Within DD-RSH-CAM, Ar at an interstitial site (Arᵢ) in BiSbTe₃ in #10 (alloy with an ordered atomic arrangement) is found to have a distance from the Ar atom to its nearest neighbour, Te (charge 0) of 3.18 Å.